Calculations on the (1 0 0) surface of LaCuCoP2 (lanthanum copper cobalt phosphide) (No. 119) (7.9 Å thin film) with DFT (LDA) (remark: doubtful: it includes the strain energy of another functional's geometry) yield a specific surface energy of 1.37 J m⁻².

Calculations on the (110) surface of Sc2Zr2O7 (C2/m) (5.3 Å film) with MACE-MPA-0 (machine-learned potential) yield a specific surface energy of 0.84 J m⁻².

Calculations on the (11-20) surface of MgCd2S2Te (No. 156) (6.4 Å thin film) with PBEsol+D3 (remark: doubtful: it includes the strain energy of another functional's geometry) yield a specific surface energy of 0.59 J m⁻².

With DFT-HSE06, we obtain for the (1 1 0) surface of Fe2CoGe (iron cobalt germanide) (No. 216) (8.0 Å thin film) (remark: doubtful: it includes the strain energy of another functional's geometry) a specific surface energy of 1.16 J m⁻².

With DFT-r2SCAN, we obtain for the (0 0 1) surface of AgGaOS (No. 14) (14.6 Å thin film) (remark: doubtful: it includes the strain energy of another functional's geometry) a specific surface energy of 0.52 J m⁻².

Calculations on the (0 1 0) surface of Pd2Se3 (palladium selenide) (No. 60) (9.8 Å thin film) with PET-OMAD-S (machine-learned potential) yield a specific surface energy of 0.66 J m⁻².

With DFT-HSE06, we obtain for the (100) surface of Fe2MnGeN (I4/mcm) (7.7 Å film) (remark: not the ground state; doubtful: it includes the strain energy of another functional's geometry) a specific surface energy of 0.80 J m⁻².

Calculations on the (1 1 0) surface of Hf-Ti-Cu compound HfTiCu (No. 107) (4.3 Å thin film) with DFT-r2SCAN yield a specific surface energy of 2.02 J m⁻².

With PET-OMAD-S (machine-learned potential), we obtain for the (110) surface of TaNbW2 (P4/mmm) (6.8 Å film) a specific surface energy of 2.99 J m⁻².

With r2SCAN+rVV10, we obtain for the (1 0 0) surface of HfSbTe (No. 71) (7.7 Å thin film) (remark: doubtful: it includes the strain energy of another functional's geometry) a specific surface energy of 1.29 J m⁻².

Calculations on the (100) surface of Mg4Bi2N (I4/mmm) (6.5 Å film) with PET-OMat-S (machine-learned potential) yield a specific surface energy of 0.59 J m⁻².

Calculations on the (0 0 1) surface of Cr-Ir compound CrIr2 (No. 63) (8.5 Å thin film) with PET-OMat-S (machine-learned potential) yield a specific surface energy of 2.44 J m⁻².